DFT results

crystal & space group & case & method & remark & result \\
\hline
Bi$_4$S$_5$Se(010) surface & C2/m & film 6.1 angstroms in thickness & LDA & - & CBM depth below vacuum 4.82 eV \\
Ni$_2$ZrGe$_2$(100) surface & I4/mmm & film 7.6 angstroms in thickness & BEEF-vdW & - & density of states N(E) averaged over approximately E$_F$ ± 0.2 eV 0.985 states/eV per atom \\
CdZn$_4$Se$_2$Te$_3$(010) surface & Cm & film 8.5 angstroms in thickness & HISS & - & theoretical E$_g$ (direct) 2.900 eV \\
Mg4CeNdSi4 & I4/mmm & - & HSE06 & doubtful: it includes the strain energy of another functional's geometry & E$_{mix}$ (ref. Mg$_2$CeSi$_2$ and Mg$_2$NdSi$_2$, both P4/mmm) -1.665 meV per atom \\
W$_4$MoGe$_5$Si$_5$ & Cm & neutral antisite W on the Si sublattice (site 4 of 5), 30-atom simulation cell & HSE06 & - & density of states N(E) averaged over approximately E$_F$ ± 0.4 eV 0.224 states/eV per atom \\
La2IrPd & Amm2 & (010) surface, 3.9 Å film & optB88-vdW & doubtful: it includes the strain energy of another functional's geometry & specific surface energy 1.27 J m⁻² \\
Sn$_2$O$_3$ & C2/m & - & HISS & - & theoretical bandgap energy 2.47 eV \\
YH$_2$Cl(11$\bar{2}$0) surface & P6/mmm & film 15.2 angstroms in thickness & LDA & doubtful: it includes the strain energy of another functional's geometry & specific surface energy 0.69 J m⁻² \\
V$_4$O$_2$HF$_7$ & P1 & - & HISS & - & largest local spin magnetic moment μ$_{spin}$ 1.597 μB \\
In$_2$Ga$_5$AlP$_8$ & P3m1 & - & vdW-DF2 & - & theoretical maximum bandgap in the neighbourhood of the Fermi energy 0.694 eV; theoretical gap between the highest occupied and lowest unoccupied levels 0.694 eV \\
FeCoPt$_6$ & Fm$\bar{3}$m & - & HISS & - & atomic volume 14.6 Å3/atom \\
Cu3AuInSb & R3m & - & LDA & doubtful: it includes the strain energy of another functional's geometry & E$_{mix}$ (ref. Cu$_4$InSb and Au$_4$InSb, both F$\bar{4}$3m) -6.613 meV per atom \\